IrV3O9 in C2/c
functional: r2SCAN + SOC
SOC-corrected r2SCAN band gap: 0.67 eV

Rb3InSi5O12(OH)2 in Cc
functional: r2SCAN + SOC
SOC-corrected r2SCAN band gap: 4.96 eV

Cd2KCsP2 in P-3m1, trigonal
functional: r2SCAN + SOC
SOC-corrected r2SCAN band gap: 0.76 eV

Al2GaP3 in Cc, monoclinic
functional: r2SCAN + SOC
SOC-corrected r2SCAN band gap: 1.90 eV

C13H17ClN4O3 in P-1, triclinic
functional: r2SCAN + SOC
SOC-corrected r2SCAN band gap: 2.50 eV

KMgInP2 in C2/m
functional: r2SCAN + SOC
SOC-corrected r2SCAN band gap: 1.49 eV

Cd2BaF6 in P-31m, trigonal
functional: r2SCAN + SOC
SOC-corrected r2SCAN band gap: 4.84 eV

Au2SiS3 in Cmc2_1, orthorhombic
functional: r2SCAN + SOC
SOC-corrected r2SCAN band gap: 1.25 eV

La2WO4(TeO3)2 in C2/c
functional: r2SCAN + SOC
SOC-corrected r2SCAN band gap: 3.86 eV

ScAgS2 in R3m, rhombohedral
functional: r2SCAN + SOC
SOC-corrected r2SCAN band gap: 1.51 eV

Na3LiZnTeO6 in C2
functional: r2SCAN + SOC
SOC-corrected r2SCAN band gap: 3.13 eV

TeF6 in Pnma, orthorhombic
functional: r2SCAN + SOC
SOC-corrected r2SCAN band gap: 5.63 eV